1. c-In₂O₃, sulfur atom occupying an oxygen lattice site (S_O), charge +2, C1 symmetry, atom: the defect's S, with 1 O and 3 In as neighbours: DFT-r2SCAN single-atom (Einstein) wavenumber (stiffest axis, with all other atoms held) 447 cm-1, single-atom (Einstein) wavenumber (middle axis, with all other atoms held) 381 cm-1, single-atom (Einstein) wavenumber (softest axis, with all other atoms held) 246 cm-1
2. Al substituting for Ru at the coincidence interface of RuAl(110) with O-terminated α-quartz SiO2(0001), one antisite atom per 1.26 nm², matched at 10:6 surface cells, rotated by 0°, SiO2 strained by 1.1% and -1%: DFT-PBEsol (remark: the same calculation in r2SCAN missed its lab check; an idealized interface, with no sites tried inside the SiO2; the partner has distorted; the interface was relaxed in a higher electronic state; the conductor would break within itself first; the fracture surfaces are metastable; the bare oxygen-rich face may have a lower form) Rice-Wang change in the work of separation per antisite atom (negative if embrittling) (antisite atom on the RuAl fracture surface) 0.33 eV
3. SiC (F4̄3m), Mg on Si's site at the Si core of the Lomer edge dislocation, Burgers vector 1/2⟨110⟩, line along ⟨110⟩, glide plane (001), core structure: 5/7 ring, one defect per 12.3 Å of line: DFT-r2SCAN (remark: not checked against measurements; the crystal between the cell's cores is strongly sheared) transition level above the bulk valence band (0/-1, at the core) 0.61 eV, transition level above the bulk valence band (-1/-2, at the core) 1.22 eV, transition level above the bulk valence band (+1/0, in the bulk) 0.21 eV, transition level above the bulk valence band (0/-1, in the bulk) 0.53 eV, transition level above the bulk valence band (-1/-2, in the bulk) 1.00 eV
4. wz-GaN:Ca,Ge with 12.5% Ca and 12.5% Ge as percentages of all cation sites, stress-free, one quasi-random Ga36Ca6Ge6N48 cell: r²SCAN+rVV10 volume per cation site 23.92 Å³, c/a ratio 1.615, mean internal parameter u 0.3791
5. Si dangling bond (backed by two Si and one Ge) with N in place of the Si near the interface of SiO2 on Si0.5Ge0.5(001) strained to Si, 0.8 Å into the Si0.5Ge0.5 from interface 2: DFT-r2SCAN (remark: one site in one model; shallow levels aren't counted) stable charge across the gap of Si0.5Ge0.5 0.00 e
6. additional Ar atom in a-TiN, in one cell, at the highest saddle of the easiest endless path, with nearby atoms N 2.36, N 2.37, Ti 2.37, Ti 2.39, Ti 2.48, N 2.55, N 2.60, Ti 2.72 Å away, without zero-point energy: DFT-r2SCAN (remark: not checked against measurements; for H in metallic glasses such barriers are mostly above the measured ones; a learned potential made the glass) activation energy of permeation (per atom, from Ar gas) 7.55 eV
7. a free-standing (101) film of 6 cation layers cut from rutile (P42/mnm) GeO2, 2×1 cell, with 1 × (O replaced by 2 F) on each face per 46 Å² cell: r²SCAN+rVV10 (remark: not checked against measurements) effective coordination number in cation layer 1 (counted from the surface, mean of both faces) 4.5, effective coordination number in cation layer 2 (counted from the surface, mean of both faces) 6.0, effective coordination number in cation layer 3 (counted from the surface, mean of both faces) 6.0
8. TaAl₃ (I4/mmm), D022 structure, under a constant hydrostatic tension of 2 GPa, in tension along [001], other stresses relaxed, stress and strain counted from the hydrostatic state: DFT-r2SCAN (remark: past the first instability in r2SCAN) transverse strain (perpendicular to the load and to [100], at 30% tensile strain) -1.8 %